DFT results

| crystal | space group | method | result |
|---|---|---|---|
| Rb2YbNb2O7 | I4/mmm | r²SCAN | mean Rb Bader volume 24.3 Å^3; mean Yb Bader volume 14.4 Å^3; mean Nb Bader volume 9.0 Å^3; mean O Bader volume 13.9 Å^3 |
| Li2CdGeS4 | Pmn21 | r²SCAN | mean Li Bader volume 3.6 Å^3; mean Cd Bader volume 20.4 Å^3; mean Ge Bader volume 12.8 Å^3; mean S Bader volume 32.5 Å^3 |
| CsSnBr3 | P4/mbm | r2SCAN+rVV10 | mean Cs Bader volume 42.2 Å^3; mean Sn Bader volume 22.3 Å^3; mean Br Bader volume 41.5 Å^3 |
| orthorhombic TlMnPuSe3 | Cmcm | r2SCAN+rVV10 | mean Tl Bader volume 30.8 Å^3; mean Mn Bader volume 13.9 Å^3; mean Pu Bader volume 21.3 Å^3; mean Se Bader volume 33.7 Å^3 |
| rhombohedral LaMo3(BO3)4 | R32 | r2SCAN+U | mean La Bader volume 18.7 Å^3; mean Mo Bader volume 12.7 Å^3; mean B Bader volume 1.5 Å^3; mean O Bader volume 13.6 Å^3 |
| Na2CdOsO6 | P21/c | r²SCAN | mean Na Bader volume 8.0 Å^3; mean Cd Bader volume 14.0 Å^3; mean Os Bader volume 8.8 Å^3; mean O Bader volume 13.8 Å^3 |
| cubic YFe4Ga | F-43m | r²SCAN | mean Y Bader volume 14.1 Å^3; mean Fe Bader volume 14.6 Å^3; mean Ga Bader volume 18.1 Å^3 |
| orthorhombic Y3InS6 | Pnnm | r²SCAN | mean Y Bader volume 14.4 Å^3; mean In Bader volume 14.7 Å^3; mean S Bader volume 26.0 Å^3 |
| triclinic C11H20AuClN4O | P-1 | r2SCAN+rVV10 | mean N Bader volume 10.7 Å^3; mean H Bader volume 5.9 Å^3; mean Au Bader volume 29.3 Å^3; mean C Bader volume 9.5 Å^3; mean O Bader volume 16.8 Å^3; mean Cl Bader volume 34.6 Å^3 |
| tetragonal Ta3PdAu | I4mm | r²SCAN | mean Ta Bader volume 16.2 Å^3; mean Pd Bader volume 17.3 Å^3; mean Au Bader volume 19.7 Å^3 |
| triclinic C8H12BiCu2I5N4 | P-1 | r2SCAN+rVV10 | mean Bi Bader volume 24.5 Å^3; mean Cu Bader volume 14.3 Å^3; mean C Bader volume 10.6 Å^3; mean N Bader volume 19.0 Å^3; mean H Bader volume 6.3 Å^3; mean I Bader volume 47.9 Å^3 |
| orthorhombic Nd3Os | Pnma | r²SCAN | mean Nd Bader volume 27.5 Å^3; mean Os Bader volume 35.8 Å^3 |
| tetragonal La2YInC | P4/mmm | r²SCAN | mean La Bader volume 25.0 Å^3; mean Y Bader volume 19.3 Å^3; mean In Bader volume 48.4 Å^3; mean C Bader volume 19.3 Å^3 |
| tetragonal La3PtTe2 | I4/mmm | r2SCAN+rVV10 | mean La Bader volume 23.8 Å^3; mean Pt Bader volume 37.7 Å^3; mean Te Bader volume 41.7 Å^3 |
| AgAuF4 | Fddd | r²SCAN | mean Ag Bader volume 19.6 Å^3; mean Au Bader volume 16.5 Å^3; mean F Bader volume 13.4 Å^3 |
| rhombohedral SrSiH6 | R-3m | r²SCAN | mean Sr Bader volume 17.8 Å^3; mean Si Bader volume 4.5 Å^3; mean H Bader volume 9.3 Å^3 |